{"compound": "SrTiO3 in its perovskite form", "system": "(111) film clamped to the lattice of SrMoO3, space group Cc, pseudocubic axes a ≤ b ≤ c, single domain at 0 K and fixed strain", "method": "PBEsol", "remark": "the same calculation in r2SCAN+rVV10 missed its lab check; functionals give different space groups; seems to include a switch that may be irreversible; the cell is polar, so this may be a frozen ferroelectric's response; r2SCAN+rVV10 missed a lab check of how strain shifts anatase's soft mode; omits the quantum motion that keeps real SrTiO3 non-polar", "polarization induced by 1 MV/cm (normal to the film, in the softer sense) [μC/cm²]": 41.54, "energy density stored at 1 MV/cm (normal to the film, in the softer sense) [J/cm³]": 8.72}
{"compound": "Al(N(CH3)2)(CH3)2* on Al-terminated Al3Ta(110)", "method": "detailed balance with unit sticking on optB88-vdW//rev-vdW-DF2", "remark": "the same calculation in rev-vdW-DF2 missed its lab check on binding energies; some starts fell apart, so it may be short-lived", "log10 of the desorption rate constant in s⁻¹ (200 °C)": -0.2, "log10 of the desorption rate constant in s⁻¹ (300 °C)": 3.2, "log10 of the desorption rate constant in s⁻¹ (400 °C)": 5.6}
{"compound": "gas-phase dissociative ionization e⁻ + GeH3(tBu) → GeH3 + tBu⁺ + 2 e⁻", "method": "PBE0-D3(BJ)//ωB97X-D3(BJ)", "remark": "not checked against measurements", "thermochemical threshold energy at 0 K [eV]": 9.54}
{"compound": "Al", "space_group": "Fm-3m", "system": "cleavage through a sheet of As on Al sites in the (111) plane, 3.63 As per nm² or 1 per 4 primitive cells of the plane, neutral cell, cut between atomic planes 2.30 Å apart, with As on the relaxed surface after cleaving", "method": "r2SCAN", "work function (of the face with As) [eV]": 4.41}
{"compound": "indium zinc oxide (amorphous, 1 In per 5 Zn)", "system": "Zn atom (neighbours O at 1.92, 1.95, 1.98 and 2.04 Å; nearest metal Zn at 2.75 Å; 2.43 Å from the defect) at interstitial H (charge +1; as a hydroxyl; nearest metals Zn at 2.4 Å, Zn at 2.4 Å, Zn at 2.6 Å, Zn at 2.7 Å and Zn at 2.7 Å)", "method": "r2SCAN ΔSCF", "remark": "not checked against measurements; a learned potential made the glass; without the cell's charged background, about 0.2 eV higher per unit of positive charge", "core-level Zn 2p binding-energy shift (relative to its element's mean in the defect-free film) [eV]": 0.20}
{"compound": "CaZrO3 in its perovskite form", "system": "pseudomorphic (110) layer, equibiaxial strain 0%, crystal symmetry P-1", "method": "LDA", "remark": "not checked against measurements", "strain energy relative to the stress-free cell [meV per formula unit]": 11.6, "mean in-plane stress (positive if tensile) [GPa]": -0.3}
{"compound": "Ru", "space_group": "Fm-3m", "system": "substitutional Ge on the Ru site at the (111) intrinsic stacking fault", "method": "PBEsol on rescaled r2SCAN geometries (VASP)", "remark": "not checked against measurements; the reference site may not be converged", "segregation energy (on the site nearest the fault plane, negative if bound) [eV]": 0.433, "segregation energy (on the lowest site near the fault, negative if bound) [eV]": -0.056}
{"compound": "aqueous equilibrium [WO3(OH)]⁻ + C3H4O4 ⇌ [WO2(C3H2O4)(OH)(H2O)]⁻", "system": "ligand, in any protonation state: malonate", "method": "PBE0-D3(BJ)/SMD//B3LYP-D4 with no outer waters", "remark": "not checked against measurements, and ωB97M-V/SMD's mean absolute error on binding constants is 8.1 log units", "log10 of the equilibrium constant at 25 °C": 3.3}
{"compound": "the reaction CoH* → Co* + H* on Co(0001)", "method": "rev-vdW-DF2", "remark": "the saddle is mainly another motion than the bond's breaking", "Co-H distance in the transition state (breaking bond) [Å]": 1.73, "magnitude of the transition state's imaginary frequency (rigid slab) [cm-1]": 254, "net Bader charge on the adsorbate in the transition state [e]": -0.08, "zero-point correction to the forward barrier [eV]": -0.02}
{"compound": "Ti on Ta's site in amorphous Ta4N", "system": "mean over sites", "method": "r2SCAN", "remark": "not checked against measurements; a learned potential made the glass; sites were chosen for an easy hop of the host's atom", "binding energy to a neighbouring Ta vacancy (positive if they attract) [eV]": -0.07}
{"compound": "(Dy, F) co-doped rutile TiO2 with 1 Dy replacing Ti and 1 F replacing O in 8 formula units", "system": "most stable ordering identified (Cm), optimized at zero stress, undistorted rutile axes labeled so that a ≤ b", "method": "LDA", "remark": "the same calculation in PBEsol on the r2SCAN+rVV10 structure missed its lab check; its symmetry isn't settled", "optical permittivity along a": 6.27, "optical permittivity along b": 6.27, "optical permittivity along c": 7.06}
{"compound": "electron-impact fragmentation of Al(NCO)3 gas into the positive ion Al(NCO)2⁺ and the negative ion NCO⁻", "method": "PBE0-D3(BJ)//ωB97X-D3(BJ)", "remark": "not checked against measurements", "thermochemical threshold energy at 0 K [eV]": 9.46}
{"compound": "lone platinum (Pt) atom on free-standing monolayer h-BN with a six-atom vacancy (one ring) singly H-terminated at each of 6 rim atoms", "method": "HSE06+rVV10 on r2SCAN+rVV10 geometries", "remark": "not checked against measurements; a trap on the path costs more to leave; the highest hop lies on one face, not in the crossing", "barrier to pass through the sheet from where it lands [eV]": 0.61}
{"compound": "monoclinic HfO2(010) between Pt(111) electrodes", "system": "Pt atom (bonded to 12 Pt at 2.74 to 2.85 Å; 4.6 Å into the electrode from the electrode's outer plane) in a stack", "method": "r2SCAN ΔSCF", "remark": "atoms' shifts narrowly missed their lab check; one small model of the interface", "core-level Pt 4f binding-energy shift (relative to the mean line inside the electrode) [eV]": -0.01}
{"compound": "aqueous reaction H15FSi10 (SMILES F[Si]12[SiH2][SiH]3[SiH2][SiH]([SiH2][SiH]([SiH2]3)[SiH2]1)[SiH2]2) + H2O2 → H15FOSi10 (SMILES F[Si]12O[SiH2][SiH]3[SiH2][SiH]([SiH2][SiH]([SiH2]3)[SiH2]1)[SiH2]2) + H2O", "system": "purely implicit solvation in pure water, undissociated molecules at 1 M", "method": "r2SCAN-D4/SMD//B3LYP-D4", "remark": "checked against only a few measurements", "Gibbs energy of reaction at 25 °C [kJ/mol]": -488.8}
{"compound": "2×1-reconstructed clean Si(001)", "system": "reaction PH3(g) → PH2* + H* (dissociative adsorption; PH2 goes to the Si atom and H to the P atom) at the two atoms of one dimer (bare Si and bare P), periodic surface cell, 2.36 nm²", "method": "rev-vdW-DF2//r2SCAN+rVV10", "remark": "r2SCAN+rVV10 missed its lab check on barriers; a lower path may exist", "transition-state energy (relative to the separated reactants) [eV]": -0.09, "reverse barrier [eV]": 1.32}
{"compound": "SiO2/Si(001) (model 2)", "system": "O vacancy with added H (charge +1; 1.3 Å into the Si from the interface; nearest its centre are Si at 0.9 Å, H at 1.1 Å and O at 1.9 Å) in a stack", "method": "PBEsol on HSE06 geometries", "remark": "atoms' shifts narrowly missed their lab check; one small model of the interface", "initial-state Si 2p binding-energy shift caused by the defect (one atom 0.9 Å from the defect's centre) [eV]": 0.88, "initial-state O 1s binding-energy shift caused by the defect (one atom 1.9 Å from the defect's centre) [eV]": 0.87, "initial-state Si 2p binding-energy shift caused by the defect (one atom 2.3 Å from the defect's centre) [eV]": 0.13, "initial-state Si 2p binding-energy shift caused by the defect (one atom 2.7 Å from the defect's centre) [eV]": 0.93, "initial-state Si 2p binding-energy shift caused by the defect (one atom 3.1 Å from the defect's centre, the 3rd highest in value of 3 sorts there) [eV]": 0.43, "initial-state Si 2p binding-energy shift caused by the defect (one atom 3.1 Å from the defect's centre, the 2nd highest in value of 3 sorts there) [eV]": 0.53}
{"compound": "amorphous TiO2 with 4.1 OH per 100 Å² of surface", "system": "reaction O-[C5H13O2Si]* + MoO2Cl2 → O-MoOCl2(O[C5H13O2Si])* at a full inhibitor layer of trimethoxy(propyl)silane (bound by Si(nPr)(OMe)3 + H* → SiC5H13O2* + CH4O; 2.0 per nm²), less one molecule per cell,, 1.46 nm² surface unit cell, gas-phase pressure of 10 Pa", "method": "transition-state theory on ωB97M-V//r2SCAN+rVV10", "remark": "not checked against measurements; from a constrained structure, not a true saddle; one patch of a glass that a learned potential made; with estimated vibrations", "log10 of the rate constant of the reaction from the adsorbed state in s⁻¹ (400 °C)": 4.7}
{"compound": "a-InGaZnO4", "system": "Ga atom (with a share of the trapped electrons; neighbours O at 1.84, 1.97 and 2.02 Å; nearest metal Zn at 2.58 Å; 1.48 Å from the defect) at an O vacancy holding one H (charge -1; as H on metal; the missing O was bonded to 1 In and 2 Ga; nearest metals Ga at 1.5 Å, Zn at 1.6 Å, Zn at 2.3 Å, Ga at 2.5 Å and Ga at 3.0 Å)", "method": "HSE06 on r2SCAN geometries", "remark": "such values missed their lab check; a learned potential made the glass; metals trap two of the electrons, and in HSE06 such forms are almost never as stable as charge +1", "quadrupole coupling C_Q of ⁷¹Ga [MHz]": -30.9, "field-gradient asymmetry η": 0.53}
{"compound": "a 6-atom Au cluster on Si(111), with one CH3 on each top Si atom", "system": "unreacted with the surface", "method": "HSE06+D3(BJ)//r2SCAN+rVV10", "remark": "the same calculation in r2SCAN+rVV10 missed its lab check", "energy of the heaped or upright form less the flat-lying form [eV]": 0.26}
{"compound": "O vacancy with one H inside, in amorphous InGaO (cation ratio In:Ga = 1:2)", "system": "Fermi energy set to the CBM, with respect to ½O2 and ½H2", "method": "r2SCAN", "remark": "a learned potential made the glass; not checked against measurements; some of its traps are shallow in r2SCAN, and may ionise in a larger cell", "standard deviation over sites of the formation energy (charge -1) [eV]": 0.57}
{"compound": "MoS2 monolayer with Cl on 1.4 S sites per nm²", "system": "1.40 nm^2 surface supercell", "method": "RPBE//r2SCAN+rVV10", "shift of the vacuum level from the unmodified surface (against the potential deep in the slab) [eV]": -0.09}
{"compound": "amorphous SiO2 with 4.1 OH per 100 Å² of surface", "system": "bis(ethylbenzene)molybdenum adsorbed on a full inhibitor layer of trimethoxy(propyl)silane (bound by Si(nPr)(OMe)3 + H* → SiC5H13O2* + CH4O; 2.8 per nm²), less one molecule per cell,, 1.45 nm² surface unit cell, gas-phase pressure of 10 Pa", "method": "transition-state theory on r2SCAN+rVV10", "remark": "not checked against measurements; one patch of a glass that a learned potential made; the slab has a lower form; with estimated vibrations", "log10 of the equilibrium fractional coverage by the intact molecule, ignoring reactions (250 °C)": -6.6}
{"compound": "CN adsorbed on the N termination of epsilon-TaN(10-11)", "method": "RPBE//rev-vdW-DF2", "remark": "the same calculation in rev-vdW-DF2 missed its lab check", "formation energy (against CH4(g), NH3(g) and H2(g)) [eV]": 1.50}
{"compound": "the reaction AlHCl* → AlCl* + H* on Al/Co-terminated CoAl(110)", "method": "harmonic transition-state theory on RPBE//rev-vdW-DF2", "log10 of the backward rate constant in s⁻¹ (300 °C, per site at unit coverages)": 11.7}
{"compound": "gas-phase reaction Hf(NEtMe)4 + H2S → Hf(NEtMe)3(SH) + HNEtMe", "method": "transition-state theory on r2SCAN-D4//PBE0-D3(BJ)", "remark": "not checked against measurements; the barrier from the reactants' complex may be much higher", "log10 of the rate per molecule in s⁻¹ under 100 Pa of the co-reactant (200 °C)": 2.5, "log10 of the rate per molecule in s⁻¹ under 100 Pa of the co-reactant (300 °C)": 2.3, "log10 of the rate per molecule in s⁻¹ under 100 Pa of the co-reactant (400 °C)": 2.2}
{"compound": "bare Mo(110)", "system": "reaction MoO2Cl2 → MoO2Cl2* (between the inhibitors) at a full inhibitor layer of butanoic acid (bound by nPrCOOH → C4H7O* + O* + ½ H2; 3.9 per nm²), 1.54 nm² cell, gas at 10 Pa", "method": "transition-state theory on optB88-vdW//r2SCAN+rVV10", "remark": "not checked against measurements; a lower path may exist; from a constrained structure, not a true saddle; the inhibitors move aside, over an unknown barrier; the top may be a constrained point on the way into the layer; with estimated vibrations", "log10 of the net rate per site in s⁻¹, ignoring competing reactions (250 °C)": 1.8, "log10 of the net rate per site in s⁻¹, ignoring competing reactions (400 °C)": 0.2, "log10 of the net rate per site in s⁻¹, ignoring competing reactions (550 °C)": -2.4}
{"compound": "gas-phase reaction [BFCl2]2 → 2 BFCl2", "method": "ωB97M(2)//PBE0-D3(BJ)", "remark": "not checked against measurements; the dimer is a loose pair", "dissociation enthalpy at 298 K [kJ/mol]": 5.6}
{"compound": "Fe adatom on free-standing O-doped 1H-MoS2 monolayer (one upper-face S replaced by O)", "method": "r2SCAN+rVV10", "remark": "not checked against measurements", "barrier to pass through the sheet from where it lands (from above) [eV]": 2.79, "barrier to pass through the sheet from where it lands (from below) [eV]": 2.90}
{"compound": "anatase TiO2 with 2 Mg for Ti and 2 O vacancies in 8 formula units", "system": "lowest arrangement found, stress-free, space group P21", "method": "r2SCAN+rVV10", "remark": "not checked against measurements; the anatase cell is probably only metastable; the anatase cell is partly reconstructed", "mean bond length of Ti [Å]": 1.875, "shortest bond of Ti [Å]": 1.788, "effective coordination number of Ti": 4.6, "largest displacement of Ti from its ideal site [Å]": 0.86, "mean bond length of Mg [Å]": 2.073, "shortest bond of Mg [Å]": 1.958}
{"compound": "bare NiAl(110)", "system": "O atom (bonded to C; one of 2 alike) of intact adsorbed CoCp(CO)2, coverage 1.08 per nm²", "method": "RPBE ΔSCF on r2SCAN+rVV10 geometries", "remark": "not checked against measurements", "core-level O 1s binding-energy shift (relative to O bonded to C in gaseous CoCp(CO)2, after adding the adsorbate-free surface's work function) [eV]": -2.99}
{"compound": "zinc-blende InSb", "space_group": "F-43m", "system": "interstitial As atom (As_{i}), chemical potentials referenced to the elemental phases", "method": "HSE06", "remark": "an unsure finite-size correction; a lower state may be missing; not checked against measurements", "formation energy with Fermi level in mid gap [eV]": 2.15, "most stable charge with Fermi level in mid gap [e]": 1, "formation energy with Fermi level at valence band top (charge +1) [eV]": 1.97}